Simulation summary

When a surface Hf atom (bonded to 6 O, and to S of the adsorbate; 1.9 Å below the adsorbate-free surface's top heavy atom) beside reacted H2S (split into SH (on Hf) and H (on O)) on hydroxylated m-HfO2(-111) termination (per nm²: 2.3 terminal OH, 2.3 μ-OH, 2.3 H2O) (surface concentration Γ = 0.76 nm⁻²) is calculated with r2SCAN+rVV10 (remark: other products may be lower), the shortest Hf–O bond length is 2.02 Å, the distance from Hf to its farthest bonded O neighbor is 2.69 Å and the substrate–adsorbate bond distance d(Hf–S) is 2.67 Å.